DFT results

crystal & system & functional & remark & initial-state ΔBE(In 1s) vs. the In mean in the defect-free film [eV] & initial-state In 1s core-level binding energy shift relative to the same atom in the defect-free structure [eV] \\
\hline
low-density a-InGaZnO$_{4}$ (ρ = 5.53 g/cm³) & In atom (bonded to 4 O; to 5 O without the defect; 2.54 Å from the defect) at an O vacancy holding one H (charge +1; as H on metal; the missing O was bonded to 4 In; nearest metals In at 2.2 Å, In at 2.3 Å, In at 2.5 Å, In at 2.5 Å and Ga at 3.5 Å) & r2SCAN & not checked against measurements; a learned potential made the glass; without the cell's charged background, about 0.2 eV higher per unit of positive charge; with the core hole its sign may differ & 0.44 & 0.51 \\